{"compound": "La2ScRhO6", "space_group": "P21/c", "system": "electrons", "method": "r²SCAN with spin–orbit coupling", "S at carrier concentration 1e+18 cm⁻³ and T = 600 K [uV/K]": -745, "S at carrier concentration 1e+19 cm⁻³ and T = 600 K [uV/K]": -547, "S at carrier concentration 1e+20 cm⁻³ and T = 600 K [uV/K]": -350, "S at carrier concentration 1e+21 cm⁻³ and T = 600 K [uV/K]": -163}
{"compound": "monoclinic AsCa2O7P", "space_group": "Cm", "system": "p-type carriers", "method": "r²SCAN with spin–orbit coupling", "S at carrier concentration 1e+18 cm⁻³ and T = 600 K [uV/K]": 760, "S at carrier concentration 1e+19 cm⁻³ and T = 600 K [uV/K]": 562, "S at carrier concentration 1e+20 cm⁻³ and T = 600 K [uV/K]": 364, "S at carrier concentration 1e+21 cm⁻³ and T = 600 K [uV/K]": 170}
{"compound": "monoclinic P6S18Zn4", "space_group": "C2/m", "system": "p-type carriers", "method": "HSE06 with spin–orbit coupling", "S at carrier concentration 1e+18 cm⁻³ and T = 600 K [uV/K]": 662, "S at carrier concentration 1e+19 cm⁻³ and T = 600 K [uV/K]": 464, "S at carrier concentration 1e+20 cm⁻³ and T = 600 K [uV/K]": 267, "S at carrier concentration 1e+21 cm⁻³ and T = 600 K [uV/K]": 78}
{"compound": "hexagonal barium bromide", "system": "free carriers (electrons)", "method": "HSE06 with spin–orbit coupling", "S at carrier concentration 1e+18 cm⁻³ and T = 600 K [uV/K]": -506, "S at carrier concentration 1e+19 cm⁻³ and T = 600 K [uV/K]": -310, "S at carrier concentration 1e+20 cm⁻³ and T = 600 K [uV/K]": -134}